Computed values

| Crystal | System | Functional | Remark | Lower limit of log10 of the uptake rate on Mo(110) over that on SiO2 (250 °C) | Lower limit of log10 of the uptake rate on Mo(110) over that on SiO2 (400 °C) | Lower limit of log10 of the uptake rate on Mo(110) over that on SiO2 (550 °C) | Upper limit of log10 of the uptake rate on Mo(110) over that on SiO2 (250 °C) | Upper limit of log10 of the uptake rate on Mo(110) over that on SiO2 (400 °C) | Upper limit of log10 of the uptake rate on Mo(110) over that on SiO2 (550 °C) |
|---|---|---|---|---|---|---|---|---|---|
| bare molybdenum(110) versus amorphous SiO$_2$, OH coverage 4.1 nm⁻² | initial uptake of MoO2Br2 after the inhibitor aniline (100 Pa; a full layer wherever it stays), gas-phase precursor at a pressure of 10 Pa | transition-state theory on rev-vdW-DF2//r²SCAN+rVV10 (no better than guessing on published processes) | this method missed its lab check on sticking probabilities; first steps on ideal surfaces, not a film's selectivity; one patch of a glass that a learned potential made; the limits are for a further step that takes 1 s or no time; the slab has a lower form; this approach missed its lab check on selectivity | -8.5 | -6.6 | -5.4 | -5.3 | -4.2 | -3.4 |